Simulation summary

| Crystal | Space group | Theory | Calculated band gap [eV] |
|---|---|---|---|
| Pb2CdTe3 | #164 | HSEsol | 0.47 |